Ba3Mo2O7 in I4/mmm by PET-OMat-S (machine-learned potential) -> mean atomic volume 15.6 Å³/atom
Mg3CdZn4Te8 in No. 6 by MACE-MPA-0 (machine-learned potential) -> mean atomic volume 32.5 Å³/atom
Ba2ZrTiO6 in No. 123, +0.5% [001] uniaxial strain by rigid-ion Morse (force field) -> mean atomic volume 13.9 Å³/atom
B6P5N in Cm by DFT-PBEsol -> mean atomic volume 10.5 Å³/atom